DFT results

Crystal	Symmetry	Case	Theory	Remark	Result
ordered Mg₀.₁₂₅Zn₀.₈₇₅Se	F4̄3m, no. 216	phosphorus replacing zinc (PZn), ordered alloy, 24g site, CN = 4 (Se), mean bond 2.46 Å	HSE06 hybrid DFT	-	nearest-neighbour distance dNN of P (neighbour: Se), charge +3 2.25 angstrom; P displacement from the ideal lattice site, charge state +3 0.00 angstrom; nearest-neighbour distance dNN of P (neighbour: Se), charge +2 2.34 angstrom; P displacement from the ideal lattice site, charge state +2 0.01 angstrom; nearest-neighbour distance dNN of P (neighbour: Se), charge +1 2.41 angstrom; P displacement from the ideal lattice site, charge state +1 0.08 angstrom
V_O + 2 H near the m-HfO₂(001)/a-SiO₂ interface	-	defect depth 0.7 Å from interface 1, host m-HfO₂	TASK	one site in one model; the passivant doesn't stay bonded at the defect; a nearby site is lower; a lower state of another sort isn't counted; its depth differs with its charge; the same calculation in HSE06 missed its lab check	(+4/+2) charge transition level above the VBM of monoclinic HfO₂ 1.95 eV
bare CoSi2(111), ending in a Si-Co-Si trilayer	-	ordered monolayer of the amine C18H39N (R-NH2 → RNH2*, R = octadecyl), Γ = 5.47 molecules nm⁻², 2/cell	rev-vdW-DF2	not checked against measurements; not every molecule is bonded to the surface	per-molecule reaction energy ΔEr (from the uncoated surface and gaseous reactant, ΔEr < 0 favorable) -0.91 eV; areal reaction energy ΔE/A (uncoated surface and gas as reference, ΔE < 0 favorable) -5.0 eV/nm²
C-type Sc₂O₃	-	vacancy-hydrogen pair (V_O–Hᵢ), q = -1	r2SCAN meta-GGA	leaves out electrons in basins with no nucleus	average net Bader charge of 2 scandium atoms at a distance of 1.8 Å from the defect centre 1.87 e; Bader charge of one O atom 2.5 Å from the defect center -1.38 e; average net Bader charge of 2 oxygen atoms at a distance of 2.7 Å from the defect centre -1.39 e; Bader charge of one Sc atom 2.7 Å from the defect center 1.87 e; Bader charge of one O atom 2.8 Å from the defect center -1.40 e; average net Bader charge of 2 oxygen atoms at a distance of 2.9 Å from the defect centre -1.35 e